Calculated properties

one H2O molecule on free-standing monolayer h-BN with a triangular 16-atom hole (ten B and six N) whose 12 rim atoms are replaced by O (the relaxed defect's two sides differ, and one is called the upper) was studied in rev-vdW-DF2 on r²SCAN+rVV10 geometries (remark: r2SCAN+rVV10 missed its lab check on the few such cases measured; partly strain, at r2SCAN+rVV10's lattice constant), where its transition-state energy above the upper-side physisorption well for passing through the sheet equals 0.054 eV and its barrier from the energy minimum inside the pore to the highest point along the translocation pathway equals 0.041 eV.